Computed values

ωB97M-V//r2SCAN+rVV10 run on amorphous SiO2 with 4.1 OH per nm², reaction [CH3O3S]* + Ru(EtCp)2 → EtCp* + [CH3O3S]Ru(EtCp) (Ru(EtCp)2 = bis(ethylcyclopentadienyl)ruthenium) at a full inhibitor layer of methanesulfonic acid (bound by MeSO3H + OH* → CH3SO3* + H2O; 3.4 per nm²), 1.45 nm² cell (remark: not checked against measurements; from a constrained structure, not a true saddle; one patch of a glass that a learned potential made; the constraint may raise the top; the slab has a lower form) finished: apparent activation energy relative to the separated reactants = 2.87 eV, activation energy from the adsorbed state = 3.74 eV
optB88-vdW//r2SCAN+rVV10 run on bare TiN(100) slab, reaction Ru(EtCp)(dmpd) → Ru(dmpd)* + EtCp* (Ru(EtCp)(dmpd) = (2,4-dimethylpentadienyl)(ethylcyclopentadienyl)ruthenium) at a full inhibitor layer of pyridine (bound by pyridine → C5H4N* + ½ H2; 4.5 per nm²), 1.78 nm² of surface per supercell (remark: not checked against measurements; from a constrained structure, not a true saddle) finished: apparent activation energy relative to the separated reactants = 7.05 eV, activation energy from the adsorbed state = 7.85 eV, ETS(inhibited) − ETS(uninhibited), each at its best site = 6.86 eV
HSE06-D3(BJ)//r2SCAN+rVV10 run on amorphous Al2O3 with 7.2 OH per nm², reaction O-H* + PCl3 → O-PCl2* + HCl, 1.11 nm² cell (remark: r2SCAN+rVV10 missed its lab check on barriers; a lower path may exist; one patch of a glass that a learned potential made; other bonds change too; the slab has a lower form) finished: apparent activation energy relative to the separated reactants = -0.05 eV
optB88-vdW//r2SCAN+rVV10 run on W(110) (clean surface), reaction Mo(cht)(CO)3 → C10H7MoO3* + H* (by C-H scission; Mo(cht)(CO)3 = tricarbonyl(cycloheptatriene)molybdenum) at a full inhibitor layer of acetic acid (bound by AcOH → C2H3O2* + ½ H2; 7.4 per nm²), 1.48 nm² of surface per supercell (remark: not checked against measurements; from a constrained structure, not a true saddle; the inhibitors move aside, over an unknown barrier) finished: apparent activation energy relative to the separated reactants = 6.86 eV, activation energy from the adsorbed state = 7.64 eV, ETS(inhibited) − ETS(uninhibited), each at its best site = 11.57 eV
optB88-vdW//r2SCAN+rVV10 run on Ru(0001) (clean surface), reaction [C4H9S]* + HfCl4 → Cl* + [C4H9S]HfCl3 at a full inhibitor layer of butanethiol (bound by BuSH → C4H9S* + ½ H2; 5.7 per nm²), less one molecule per cell,, 1.57 nm² of surface per supercell (remark: not checked against measurements; from a constrained structure, not a true saddle; the top may be a constrained point on the way into the layer) finished: apparent activation energy relative to the separated reactants = 0.66 eV
optB88-vdW//r2SCAN+rVV10 run on amorphous Si₃N₄, surface groups: 4.3 NH₂/nm² + 4.3 NH/nm², reaction N-H* + Ru(PhEt)(Et-chd) → N-Ru(Et-chd)(PhEt·H)* (Ru(PhEt)(Et-chd) = (1-ethyl-1,4-cyclohexadiene)(ethylbenzene)ruthenium) at a full inhibitor layer of acetic acid (bound by AcOH + NH2* → C2H3O2* + NH3; 4.3 per nm²), 1.16 nm² of surface per supercell (remark: not checked against measurements; its edge-sharing tetrahedra may be unusually reactive; one patch of a glass that a learned potential made; the slab has a lower form) finished: apparent activation energy relative to the separated reactants = 2.06 eV, ETS(inhibited) − ETS(uninhibited), each at its best site = 1.34 eV, adsorbed-product state energy with respect to the isolated reactants = 1.57 eV
r2SCAN+rVV10 run on Cu(111) (clean surface), reaction Hf(NMe2)4 → C8H23HfN4* + H* (by C-H scission; Hf(NMe2)4 = tetrakis(dimethylamido)hafnium) at a full inhibitor layer of pyrrole (bound by pyrrole → C4H4N* + ½ H2; 4.0 per nm²), less one molecule per cell,, 1.48 nm² of surface per supercell (remark: not checked against measurements) finished: apparent activation energy relative to the separated reactants = -0.38 eV, activation energy from the adsorbed state = 0.95 eV, adsorbed-product state energy with respect to the isolated reactants = -0.67 eV
optB88-vdW//r2SCAN+rVV10 run on amorphous HfO2 with 6.7 OH per nm², reaction [C6H6N]* + HfI4 → I* + [C6H6N]HfI3 at a full inhibitor layer of aniline (bound by aniline + OH* → C6H6N* + H2O; 4.2 per nm²), 1.19 nm² cell (remark: not checked against measurements; from a constrained structure, not a true saddle; one patch of a glass that a learned potential made) finished: apparent activation energy relative to the separated reactants = 0.79 eV, activation energy from the adsorbed state = 1.52 eV
HSE06-D3(BJ)//r2SCAN+rVV10 run on (2×1) Si(100) with Cl on every dimer atom, one each, etch step (*Ge)SiCl3 + Cl(g) → *Ge• + SiCl4(g) (Cl• breaking the last Si-Ge back bond, from the Si side; once the site has reacted with 2 Cl2; Ge in place of two of the site's Si neighbours), periodic surface cell, 1.18 nm² in area (remark: this method missed its lab check on barriers; includes the strain of a crowded layer; semilocal DFT tends to lower or remove radicals' barriers; without the halogen atom's spin-orbit coupling) finished: ETS relative to the separated reactants = 0.30 eV
optB88-vdW//r2SCAN+rVV10 run on Mo(110) (clean surface), reaction Mo(PhEt)2 → C16H19Mo* + H* (by C-H scission; Mo(PhEt)2 = bis(ethylbenzene)molybdenum) at a full inhibitor layer of butylphosphonic acid (bound by BuPO3H2 → PC4H10O3* + ½ H2; 5.9 per nm²), 1.54 nm² of surface per supercell (remark: not checked against measurements; from a constrained structure, not a true saddle; the inhibitors move aside, over an unknown barrier) finished: apparent activation energy relative to the separated reactants = 10.71 eV, activation energy from the adsorbed state = 11.41 eV, ETS(inhibited) − ETS(uninhibited), each at its best site = 13.58 eV
r2SCAN on r2SCAN+rVV10 geometries run on Si₄₀C₄₄H₆₀ model of a-SiC:H at 42 at% H, reaction Si-CH3 + H2O → Si-OH + CH4 of one molecule with one Si-CH3 bond, mean value for 3 representative bonds (remark: barely checked against measurements; the glass is a bond-switching model; probably about 0.2 eV too low, to judge by coupled cluster on molecules) finished: transition state energy ETS (referenced to the free gas and pristine glass) = 2.38 eV, activation energy Ea from the lowest-energy pre-reaction state at the bond = 2.41 eV
rev-vdW-DF2//r2SCAN+rVV10 run on bare Pt(111), reaction Hf(NMe2)4 → Hf(NMe2)3* + NMe2* (Hf(NMe2)4 = tetrakis(dimethylamido)hafnium) at a full inhibitor layer of butanethiol (bound by BuSH → C4H9S* + ½ H2; 5.4 per nm²), less one molecule per cell,, 1.67 nm² cell (remark: not checked against measurements; a surface atom is drawn up, over an unknown barrier; an unconfirmed saddle; the inhibitors move aside, over an unknown barrier) finished: apparent activation energy relative to the separated reactants = 2.24 eV, activation energy from the adsorbed state = 2.93 eV, ETS(inhibited) − ETS(uninhibited), each at its best site = 4.80 eV
rev-vdW-DF2//r2SCAN+rVV10 run on amorphous TiO₂ film surface with an areal OH density of 4.1/nm², reaction Ru(tmm)(CO)3 → Ru(tmm)(CO)2* + CO (Ru(tmm)(CO)3 = tricarbonyl(trimethylenemethane)ruthenium) at a full inhibitor layer of acetic acid (bound by AcOH + OH* → C2H3O2* + H2O; 4.1 per nm²), less one molecule per cell,, 1.46 nm² of surface per supercell (remark: not checked against measurements; from a constrained structure, not a true saddle; one patch of a glass that a learned potential made) finished: apparent activation energy relative to the separated reactants = 1.01 eV, activation energy from the adsorbed state = 1.71 eV, ETS(inhibited) − ETS(uninhibited), each at its best site = -0.04 eV
r2SCAN+rVV10 run on disordered RuO₂ layer on Ru(0001), with 3.8 OH per nm² (a model of ruthenium's native oxide), reaction O-[C4H12NSi]* + MoCl5 → O-MoCl4* + [C4H12NSi]Cl* at a full inhibitor layer of bis(dimethylamino)dimethylsilane (bound by SiMe2(NMe2)2 + H* → SiC4H12N* + C2H7N; 1.9 per nm²), less one molecule per cell,, 1.57 nm² of surface per supercell (remark: not checked against measurements; a lower path may exist; from a constrained structure, not a true saddle; one patch of a glass that a learned potential made) finished: apparent activation energy relative to the separated reactants = 2.24 eV
r2SCAN on r2SCAN+rVV10 geometries run on OSG network (SiCOH) of composition Si₂₇C₁₈O₄₅H₅₄ with 1.5 silicon atoms per CH3 group, reaction Si-CH3 + HF → Si-F + CH4 of one molecule with one Si-CH3 bond, attack at the Si of one SiO3C1 unit, 1.83 Å bond taken as typical, leaving C attached to 3 H and 1 Si at 110°, 110° and 113° to this bond (remark: barely checked against measurements; the glass is a bond-switching model; probably about 0.2 eV too low, to judge by coupled cluster on molecules) finished: transition state energy ETS (referenced to the free gas and pristine glass) = 1.48 eV, activation energy Ea from the lowest-energy pre-reaction state at the bond = 1.87 eV
HSE06-D3(BJ)//r2SCAN+rVV10 run on hydroxylated (-111) surface of monoclinic ZrO₂, with 4.5 bridging OH groups per nm², reaction HfCpCl3 → Hf(C5H5)Cl2* + Cl* (HfCpCl3 = trichloro(cyclopentadienyl)hafnium), 1.33 nm² of surface per supercell (remark: r2SCAN+rVV10 missed its lab check on barriers) finished: apparent activation energy relative to the separated reactants = -2.50 eV